DFT results

We ran r²SCAN ΔSCF on r²SCAN+rVV10 geometries on a surface Ta atom (bonded to 5 N, and to Cl of the adsorbate; 0.6 Å below the adsorbate-free surface's top heavy atom; one of 4 alike) beside intact adsorbed HfCl4 on bare cubic TaN(100), distorted (coverage 0.65 per nm²) (remark: its lab check passed, but had no case like this; the thin slab distorts; the surface is metastable, as it has a lower form; the slab is probably too thin, so it may be 0.4 eV off) and found that its core-level Ta 4f7/2 binding-energy shift (relative to the substrate's own line) is -0.22 eV, its initial-state part of the Ta 4f7/2 shift (relative to the substrate's own line) is -0.31 eV and its final-state (screening) part of the Ta 4f7/2 shift (relative to the substrate's own line) is 0.09 eV.